Computed values

At the DFT (PBEsol) level, arsenic at the sulfur position (AsS) (site 4 of 4) in LiAgP<sub>2</sub>S<sub>6</sub> (No. 5) (16.7% As) shows a theoretical widest gap near the Fermi level of 0.518 eV and a theoretical gap between filled and empty levels of 0.000 eV. At the HSE06@PBE level, ordered MgS<sub>0.5</sub>Se<sub>0.5</sub> (No. 12) (under -2.4% of biaxial strain in the (11-20) plane ({110} on the underlying cubic axes)) shows a theoretical widest gap near the Fermi level of 2.802 eV and a theoretical gap between filled and empty levels of 2.802 eV. At the HSE06@PBE level, a neutral hafnium-on-silicon antisite (HfSi) (site 2 of 2) in HfZrSi<sub>2</sub>O<sub>8</sub> (No. 119) (36-atom cell) shows a theoretical widest gap near the Fermi level of 6.763 eV and a theoretical gap between filled and empty levels of 6.763 eV. According to HSE06 hybrid DFT, a neutral missing selenium atom (VSe) in Hg<sub>3</sub>Zn<sub>3</sub>Se<sub>3</sub>Te<sub>2</sub>S (No. 157) (36-atom cell) has a theoretical widest gap near the Fermi level of 1.565 eV and a theoretical gap between filled and empty levels of 1.565 eV.